Calculated properties

DFT (PBEsol) run on monoclinic Cd2Mg7ZnTe10 (Pm) finished: average bond length from Zn to its 4 closest atoms = 2.678 Å, average bond length from Mg to its 4 closest atoms = 2.786 Å
DFT (PBE) run on Cd3Mg4ZnS5Se3 (Cm) finished: average bond length from Zn to its 4 closest atoms = 2.458 Å, average bond length from Mg to its 4 closest atoms = 2.515 Å